Computed values

gas-phase ion-pair formation e⁻ + YCl2(OtBu) → YCl(OtBu)⁺ + Cl⁻ + e⁻ by PBE0-D3(BJ)//ωB97X-D3(BJ) (remark: not checked against measurements) → thermochemical threshold at 0 K 7.53 eV
hexagonal La₂O₃, carbon atom occupying an oxygen lattice site, μ_tot(q = +1) = 1 μB, μ_tot(q = 0) = 2 μB, q = 0 in a metastable atomic configuration by DFT (r2SCAN) (remark: one charge is never the lowest (negative U); the host also self-traps holes; from an extrapolated curve; such barriers missed their lab check, and real ones can be far lower) → classical barrier for hole capture at charge state 0 (configuration-coordinate diagram) 1.99 eV, hole capture barrier from Marcus theory (initial charge state 0) 1.76 eV
Ta₂C (space group P3̄m1, #164), fluorine trapped by the carbon vacancy, F at a site neighboring 6 Ta by RPBE on rescaled r2SCAN geometries (remark: not checked against measurements) → binding energy of interstitial fluorine to the vacancy excluding ZPE (positive for attraction) 1.08 eV, energy released when the vacancy captures an interstitial F atom (positive if exothermic, with r²SCAN zero-point correction) 1.14 eV
dissociation of adsorbed CH₃CH₂I into adsorbed C₂H₅ and I on CH₂CHCH₂-precovered Ir(111) (2.9 CH₂CHCH₂ per nm²), in-plane cell area 1.03 nm² by harmonic transition-state theory on RPBE//rev-vdW-DF2 (remark: the program warned about an electronic state; the layer rearranges into a higher form than its reference, and a lower one may exist; any barrier to entering the layer is left out) → base-10 logarithm of the reaction probability per incident gas molecule at 300 °C, if not blocked by the layer -16.2
monoclinic ZrO₂, nitrogen-scandium pair (N_O–Sc_Zr), most stable geometry for each charge state by DFT (r2SCAN) (remark: the pair may not be bound; its two charges lie on unlike sites or axes; not checked against measurements) → transition level (1+/2-) above E_v 1.39 eV, linear pressure coefficient of ε(+1/-2) − E_VBM 6 meV/GPa, d[E_C − ε(+1/-2)]/dP -5 meV/GPa
bare rutile GeO2(110), ordered monolayer of the alcohol C10H5F17O (R-OH → RO* + H*, R = 1H,1H,2H,2H-perfluorodecyl, H* on a surface anion) by r2SCAN+rVV10 on rev-vdW-DF2 geometries (remark: not checked against measurements; sensitive to the slab's thickness; a small difference, which magnifies errors) → reaction energy per additional molecule as coverage goes from 2.24 to 2.80 nm⁻² (negative if favourable) -2.5 eV
gaseous WF5(SMe), name: pentafluoro(methanethiolato)tungsten by G0W0@ωB97X-D3(BJ)//ωB97X-D3(BJ) (remark: not checked against measurements) → binding energy of occupied level 7, counted from the highest, with levels of like energy grouped 15.4 eV, binding energy of occupied level 8, counted from the highest, with levels of like energy grouped 15.5 eV, binding energy of occupied level 9, counted from the highest, with levels of like energy grouped 15.8 eV, binding energy of occupied level 10, counted from the highest, with levels of like energy grouped 16.3 eV, binding energy of occupied level 11, counted from the highest, with levels of like energy grouped 16.3 eV, binding energy of occupied level 12, counted from the highest, with levels of like energy grouped 16.5 eV
fourth transition state in the aqueous cleavage of the Si-O bond of SiF3-OAl(OH)2(H2O) (a cluster model of a silicate of Al) by F⁻, 3 further explicit waters, etchant at 1 mol/L, associative path; at this point: H transfer by B3LYP-D4/C-PCM → Si–O(leaving group) distance 1.852 angstrom, magnitude of the unstable-mode frequency 584 cm^-1
layered hexagonal (held flat) GaN with Zn on 37.5% of the cation sites and W on 12.5% of the cation sites, stress-free, one quasi-random Ga24Zn18W6N48 cell by DFT (PBEsol) (remark: not checked against measurements; an electronic state is unsure) → a-axis lattice constant 3.343 angstrom, cell length c 4.770 angstrom
Ru-site Ti in amorphous Ru₅₀Zr₅₀, averaged over sites by PBEsol on r2SCAN geometries (remark: not checked against measurements; a learned potential made the glass; some hops differ from the host atom's; sites were chosen for an easy hop of the host's atom) → attractive interaction energy with a neighbouring Ru vacancy (negative if repulsive) -0.42 eV
2H-WS2 (space group P63/mmc), C on S's site, net spin 0 μB at charge 0 and 1 μB at charge -1 by HISS (remark: from an extrapolated curve; such barriers missed their lab check, and real ones can be far lower) → classical thermal barrier for electron capture from the 1D configuration-coordinate model, starting charge state 0 0.75 eV
beta-Ga₂O₃, fluorine-lithium pair (F_O–Li_Ga), charge: 0 e, spin: 1/2, sites: Ga (CN = 4, mean d(Ga–O) = 1.84 Å) and O (CN = 3, mean d(O–Ga) = 1.91 Å), approx. symmetry: C1 by DD-PBE0 on HSE06 geometries → sum of F atomic spin populations 0.00 electrons, sum of Ga atomic spin populations -0.02 electrons, sum of Li atomic spin populations 0.00 electrons, sum of O atomic spin populations 1.02 electrons
fluorinated wurtzite ZnO(101̄0) with 11.9 F/nm², ligand transfer F* + CF3COOH → CF3COO* + HF, which hands CF3COO to a top Zn atom (originally bonded to 4 F and 1 O), surface area of 1.34 nm² per cell by RPBE//r2SCAN+rVV10 (remark: r2SCAN+rVV10 missed its lab check on barriers; a lower path may exist; the barrier may be largely the molecule's release from another site; the product has a lower form; the saddle may be that of another motion; the surface is metastable, as it has a lower form) → overall activation energy with desorption included, taken as the largest climb from any state to a later one 0.72 eV
amorphous In-Ga-Zn-O (In:Ga:Zn = 10:1:1), O atom (neighbours Zn at 2.12 Å (which has 5 O), In at 2.13 Å (6 O), In at 2.14 Å (6 O), In at 2.26 Å (4 O); 3.0 Å from the defect) at an O vacancy holding one H (charge -1; as H on metal; the missing O was bonded to 4 In; nearest metals In at 2.0 Å, In at 2.4 Å, Zn at 2.6 Å, In at 2.8 Å and In at 2.8 Å) by LAK on r2SCAN geometries (remark: such values missed their lab check; a learned potential made the glass; it may ionize in a larger cell; metals trap two of the electrons, and in HSE06 such forms are almost never as stable as charge +1; includes a lasting rearrangement of the glass) → C_Q(¹⁷O) 2.54 MHz, η (EFG) 0.75
Ti monomer on the bare WC(0001) surface with W termination by r2SCAN+rVV10 → d_TS(ad–W), shortest, lowest-barrier hop 2.57 angstrom, vertical distance above the clean surface's outermost atom at the saddle of the minimum-barrier hop 2.08 angstrom, Bader charge at the transition state of the lowest-barrier hop 0.76 e, adatom spin moment magnitude (Hirshfeld) at the lowest-barrier hopping saddle point 1.70 μ_B
amorphous In-Ga-Zn oxide (In:Ga:Zn = 4:1:1), Zn atom (bonded to 5 O; to 6 O without the defect; 3.91 Å from the defect) at an O vacancy (charge +2; the missing O was bonded to 4 In; nearest metals In at 2.0 Å, In at 2.3 Å, In at 2.5 Å, In at 2.6 Å and In at 3.1 Å) by HSE06 on r2SCAN geometries (remark: such values missed their lab check; a learned potential made the glass; includes a lasting rearrangement of the glass) → electric quadrupole interaction constant C_Q(⁶⁷Zn) 9.2 MHz
H₃PO₄-assisted hydrolysis of the Si–O bond in the SiGe cluster model SiH(GeH₃)₂-OH in aqueous solution, associative pathway, 3 additional explicit waters, etchant concentration 1 mol/L by ωB97M-V/SMD//B3LYP-D4 (remark: this method missed its lab check) → gas-phase electronic energy term in the Gibbs free energy barrier ΔG‡ at 25 °C 1.0 kJ mol⁻¹, solvation contribution to the Gibbs free energy of activation (implicit solvent, 25 °C) 7.5 kJ mol⁻¹, ΔZPE‡ at 25 °C 1.7 kJ mol⁻¹, finite-temperature enthalpy correction to the Gibbs free energy barrier (without ZPVE) at 25 °C -0.8 kJ mol⁻¹, contribution of the entropy of activation to ΔG‡ at 25 °C (−TΔS‡) 57.4 kJ mol⁻¹
amorphous In-Ga-Zn-O (In:Ga:Zn = 5:1:6), O atom (bonded to 1 In, 1 Ga and 1 Zn at 1.82 to 2.10 Å), no defects, quench #6 by DFT (r2SCAN) (remark: such values missed their lab check; a learned potential made the glass) → C_Q(¹⁷O) 5.31 MHz, η (EFG) 0.45
hydroxylated (0001) surface of α-quartz SiO₂ with 9.7 geminal Si-OH groups per nm², etch step (*O)2SiF(OH) + HF(g) + H2O(g) → (*O)2SiF2 + H2O(g) + H2O(g) (HF replacing OH, with H2O as the proton's relay), simulation cell of 1.44 nm² by rev-vdW-DF2//r2SCAN+rVV10 (remark: not checked against measurements) → total adsorption energy of the two co-adsorbed reactants (negative for exothermic adsorption) -1.03 eV, energy of the separated products relative to the separated reactants 0.12 eV, energy change on forming the adsorbed products from the separated reactants -0.95 eV, energy required to desorb both gaseous products 1.07 eV
(110)-oriented Mo surface carrying 50% of a monolayer of O in threefold hollows with 2×1 ordering, reaction Si2Cl6 → SiCl3* + SiCl3* (dissociative adsorption; SiCl3 = trichlorosilyl), A = 1.12 nm² per surface cell by r2SCAN+rVV10 → zero-point vibrational energy (ZPVE) correction to the adsorption energy of the reactant before it reacts 0.01 eV
gaseous Cr(CO)4(PF3)⁺, doublet, cation of: tetracarbonyl(trifluorophosphine)chromium by ωB97X-D3(BJ) (remark: a ground state's spin is unsure) → center-to-ligand d_min(Cr–C) 1.968 angstrom, longest Cr–C distance from the central atom to a ligand 1.999 angstrom, R_Cr–P 2.311 angstrom, smallest C–Cr–C bond angle 86 deg, widest C–Cr–C angle 177 deg, smallest C–Cr–P valence angle 86 deg
reaction Cu(hfac)2* → Cu(hfac)* + hfac* on Al/Cu-terminated η2-CuAl(001) (axes b < c < a), hfac: hexafluoroacetylacetonate by optB88-vdW//rev-vdW-DF2 (remark: the same calculation in rev-vdW-DF2 missed its lab check; it probably has a faster way to split; an earlier saddle may be higher) → reaction barrier measured from the adsorbed reactant 0.20 eV, apparent activation barrier, referenced to the gas-phase reactant -5.53 eV
HBr-covered 4H-SiC(112̄0) (0.9 HBr per nm², starting from the bare surface), reaction HBr(g) → HBr(surface, split or whole), surface area of 1.07 nm² per cell by rev-vdW-DF2//r2SCAN+rVV10 (remark: r2SCAN+rVV10 missed its lab check on metals) → mean differential reaction energy over the range from zero to this coverage -3.23 eV
Ru (space group P6₃/mmc, #194), Ti randomly substituted for Ru, defect-to-lattice-site ratio 12.0:100 by LDA on PBEsol geometries → density of states at the Fermi level 0.86 states/(eV atom)
individual Mg adatom at the Pd(111) B-step with triangular microfacets by r2SCAN+rVV10 (remark: the slab's magnetism may be an artefact) → energy change on moving from the terrace to the foot of the step -0.735 eV
SiC (polytype 3C, space group F-43m, dopant Pb, Si-site dopant occupancy 6.25%, concentration 3.0×10²¹ cm⁻³), periodically doped with neutral impurities, r2SCAN cell parameters from before doping, excluding SOC by LAK on r2SCAN geometries (remark: the same calculation in HSE06 missed its lab check) → theoretical change in the gap between the host-like VBM and CBM on doping 0.012 eV
cubic BAs (space group F-43m), Ni on B's site, net spin 2 μB at charge -1 and 1 μB at charge -2 by hybrid DFT (HSE06) (remark: the carrier changes its orbital on the way; such barriers missed their lab check, and real ones can be far lower) → Marcus barrier for electron capture in charge state -1 0.01 eV
N diffusion along the coincidence interface of Cu(111) with N-terminated TiN(111), domain-matched at 4:3 surface unit cells, 30° twist, TiN carrying strains of -2.4% and -2.4% by RPBE (remark: the same calculation in r2SCAN missed its lab check; an idealized interface) → E_seg relative to the most stable bulk Cu site (negative = bound) -0.11 eV
Ge monovacancy in the vicinity of the Si₀.₇₅Ge₀.₂₅(110)/SiO₂ interface with Si₀.₇₅Ge₀.₂₅ epitaxially strained to Si, 6.8 Å deep in Si₀.₇₅Ge₀.₂₅ from interface 1, site coordinated by 1 Ge and 3 Si by hybrid DFT (HSE06) (remark: one site in one model) → net spin polarization N↑ − N↓ in charge state 0 0.00 μ_B, shortest Si-Si distance across the vacancy in charge state 0 2.80 angstrom
Si dangling bond with N, N, O back bonds plus an extra NH₂, near the interface of Si₄O₅N₂ and Si(001), d_int = 4.1 Å (in a-Si₄O₅N₂, from interface #1) by DFT (r2SCAN) (remark: one site in one model; the site was built around H, so may be tight; a lower structure may be missing; the passivant also bonds to other atoms; not checked against measurements) → passivation ΔE referenced to molecular N₂ and H₂, midgap Fermi level of Si, negative if exothermic -1.29 eV, E(products) − E(reactants) for passivation by NH₃ yielding 1/2 H₂, with ε_F at silicon midgap -0.30 eV
Bi diffusion along the coincidence interface of Cu(111) with bcc Ta(110), commensurate 14:10 supercell, rotated 10.2°, with Ta strained 3.1%/-2.7% by DFT (PBEsol) (remark: the same calculation in r2SCAN missed its lab check; an idealized interface) → Bi–V pair migration energy along [1̄01] (Cu sites) 1.52 eV, Bi–V pair migration energy along [12̄1] (Cu sites) 1.52 eV
monoclinic HfO₂, interstitial rhodium, most stable geometry for each charge state by DD-r2SCAN (remark: the supercell may bias an open shell's anisotropy; not checked against measurements) → min eig(P_ij), elastic dipole tensor, q = +2, E_F − E_VBM = 0 (positive for expansion) 2.4 eV, intermediate principal component of the defect elastic dipole in charge state +2, Fermi energy at the valence-band maximum, positive for a defect that expands the host 12.8 eV, highest principal component of the elastic dipole tensor, P_max (charge state +2, Fermi level at the valence band maximum, positive for expansion of the host) 18.2 eV